Computed values

Mg4ZnGa [R-3m] was studied in r2SCAN, where its Bader partial charge averaged over Mg sites equals 1.40 e, its Bader partial charge averaged over Zn sites equals -2.69 e and its Bader partial charge averaged over Ga sites equals -2.91 e.
W2RhB2 [Immm, no. 71] was studied in r2SCAN, where its single-crystal elastic constant C11 equals 557 GPa, its single-crystal elastic constant C12 equals 237 GPa, its single-crystal elastic constant C13 equals 265 GPa, its single-crystal elastic constant C22 equals 626 GPa, its single-crystal elastic constant C23 equals 147 GPa and its single-crystal elastic constant C33 equals 579 GPa.